PBEsol+D3(BJ) gives C substituting for P in KPbP (P63mc) (25% C) a calculated electronic gap between occupied and empty levels of 0.000 eV. DFT-HSE06 predicts that monoclinic B5As3Sb2 (C2) has a calculated largest energy gap near the Fermi level of 1.598 eV and a calculated electronic gap between occupied and empty levels of 1.598 eV. vdW-DF-cx gives a substitutional Bi impurity at the Sb site (site 6 of 6) in triclinic Sb6Se2Te7 (P1) (1 in 12) (remark: doubtful: it includes the strain energy of another functional's geometry) a ΔE_sub of -0.25 eV. mBJ predicts that Rb substituting for Sr in Sr2CoTaO6 (Fm-3m) (1 in 8) has a net spin magnetization integrated over the cell of 1 Bohr magnetons and a highest spin moment of any atom of 0.059 Bohr magnetons. HSE12 predicts that a substitutional Co impurity at the Sn site in cubic IrSn2 (Fm-3m) (1 in 16) has a density of states within about 0.4 eV of the Fermi energy of 0.379 states/eV per atom, a spin polarization ratio near the Fermi energy of -0.98 %, a net spin magnetization integrated over the cell of 2.517 Bohr magnetons and a highest spin moment of any atom of 2.302 Bohr magnetons. DFT-r2SCAN gives a neutral Cd vacancy in ZrCd3 (Pm-3m) (32-atom cell) a density of states within about 0.4 eV of the Fermi energy of 0.760 states/eV per atom. HSEsol predicts that a substitutional Pt impurity at the Ir site (12-fold site) in tetragonal Y2HfIr3 (P4/mmm) (1 in 27) (remark: doubtful) has a density of states within about 0.4 eV of the Fermi energy of 0.281 states/eV per atom. DFT (LDA) gives orthorhombic Ga5Ge(010) surface (Cmmm) (11.9 Å film) a work function Φ of 4.47 eV. DFT-r2SCAN gives tetragonal Mo5Al3(001) surface (I4/mcm) (8.8 Å film) a density of states within about 0.2 eV of the Fermi energy of 0.637 states/eV per atom. DFT-HSE06 gives tetragonal Mn2Hg5(100) surface (P4/mbm) (9.7 Å film) a work function Φ of 4.01 eV. DFT-PBEsol predicts that orthorhombic MoCS(010) surface (Cmc2_1) (5.0 Å film) has a ⟨dNN⟩ of 1.878 Å, a separation of the film's two opposite outermost atomic planes of 3.636 Å and a shortest interatomic distance of 1.775 Å. DFT-r2SCAN predicts that hexagonal CaC6 (P6_3/mmc) has a density of states within about 0.4 eV of the Fermi energy of 0.186 states/eV per atom.